Calculated properties

We ran r2SCAN+rVV10 on CrGeOS (#160) and found that its largest sphere-integrated spin magnetic moment is 2.28 Bohr magnetons.
We ran r2SCAN on Ag6ZnSb (P4/mmm) and found that its volume is 18 Å^3/atom.
We ran r2SCAN+rVV10 shifted to the HSE06 gap on C12H14BiBr5N2 (#14) and found that its long-wavelength refractive index is 2.00, its high-frequency dielectric constant is 3.99, its n at 589 nm is 2.18, its Δn (long-wavelength limit) is 0.224, its 589 nm birefringence is 0.373 and its direct absorption onset at α = 1 μm⁻¹ is 2.49 eV.
We ran r2SCAN on CuFe5 (#65) and found that its small-sphere absorption in water over the 400–700 nm range is 17 μm²/μm³ and its small-sphere absorption in water over the 700–1350 nm range is 5.7 μm²/μm³.
We ran r2SCAN+rVV10 shifted to the HSE06 gap on AuBiSeS (#160) and found that its calculated E_onset − E_g is 0.82 eV, its direct absorption onset at α = 10 μm⁻¹ is 2.65 eV, its optical absorption coefficient for vertical transitions at a wavelength of 589 nm is 0.00 per μm and its η_max of an ideal 0.5 μm thick solar cell (direct transitions only) is 10.4 %.
When AlPdAu2 (#123) is calculated with r2SCAN, the volume is 16 Å^3/atom.
We ran r2SCAN on Ta4CaO8 (#8) and found that its D(E_F) is 0.12 per eV per atom.
When Ba2MgGa4Sn3 (P-4m2) is calculated with r2SCAN, the hyperbolic bandwidth is 0.09 eV and the mean imaginary part of the interband dielectric function from 800 to 2500 nm is 33.
We ran r2SCAN+rVV10 on C17H14O6S (P-1) and found that its calculated E_gap is 2.8 eV.
We ran r2SCAN on GaInRh (#62) and found that its K_0 is 134 GPa.
We ran r2SCAN on Ce3Am2O10 (C2/m) and found that its distance between the nearest americium and oxygen atoms is 2.33 Å and its distance between the nearest cerium and oxygen atoms is 2.35 Å.
When GaInBa3Ge2 (#44) is calculated with r2SCAN, the R(450 nm) is 45 %, the R(550 nm) is 44 %, the R(633 nm) is 43 % and the R(650 nm) is 43 %.
We ran r2SCAN on Zn3Pt2 (#43) and found that its N(E_F) including spin-orbit coupling is 0.28 per eV per atom and its cohesion energy calculated with SO coupling is 3.41 eV per atom.
When Al2Pd3 (#194) is calculated with r2SCAN, the formation energy per atom is -0.7 eV per atom.
We ran r2SCAN shifted to the HSE06 gap on ZrPt2O6 (#162) and found that its long-wavelength refractive index is 2.51, its high-frequency dielectric constant is 6.28, its n at 589 nm is 2.63, its Δn (long-wavelength limit) is 0.172, its 589 nm birefringence is 0.190 and its ν_d is 15.
We ran r2SCAN on Ga11Cs8Cl (#167) and found that its average electron effective mass is 1.10 m_0.